Simulation summary

Crystal & Symmetry & Case & Theory & Remark & Result \\
\hline
At$_{2}$Br & C2, #5 & two-dimensional crystal, 4-layer & DFT (LDA) & - & electron effective mass 0.44 mₑ \\
W-Co-Pt compound WCo$_{2}$Pt & I-4m2, #119 & (100) slab, d$_{slab}$ = 3.7 Å & DFT (LDA) & doubtful: the result may owe much to the strain of another method's geometry & work function φ 5.22 eV \\
Y-Ti-Ni compound YTi$_{2}$Ni$_{9}$ & R-3m, #166 & - & HISS & - & calculated band gap 0.00 eV \\
barium gallium silicide (Ba$_{3}$Ga$_{4}$Si$_{2}$) & C2/m, #12 & neutral vacant Ga site ($\mathrm{Va_{Ga}}$) (next to 1 Ga and 2 Si), 27-atom host supercell & DFT-HSE06 & - & density of electronic states g(E) within roughly 0.4 eV on either side of the Fermi level 0.399 states/eV per atom \\
Mg$_{6}$S$_{4}$SeTe & P1, #1 & - & HSEsol & - & electron effective mass 0.24 mₑ \\
ruthenium zinc oxide (Ru$_{2}$ZnO$_{6}$) & P4$_{2}$/mnm, #136 & (100) slab, d$_{slab}$ = 9.1 Å & HSE12s & doubtful: the run may have ended in a false, metastable or unconverged electronic or spin state & density of electronic states g(E) within roughly 0.2 eV on either side of the Fermi level 0.266 states/eV per atom \\
Hf-Cu-Zn compound HfCuZn & P31m, #157 & Cd on the Cu site ($\mathrm{Cd_{Cu}}$) (next to 6 Hf and 3 Zn), 1/9 substitution & AM05 & - & density of electronic states g(E) within roughly 0.4 eV on either side of the Fermi level 0.611 states/eV per atom \\
tantalum tungsten nitride (Ta$_{3}$W$_{4}$N$_{7}$) & P-6m2, #187 & C on the N site ($\mathrm{C_{N}}$) (site 4 of 4), x_C = 4.76% & DFT-HSE06 & - & density of electronic states g(E) within roughly 0.4 eV on either side of the Fermi level 0.326 states/eV per atom \\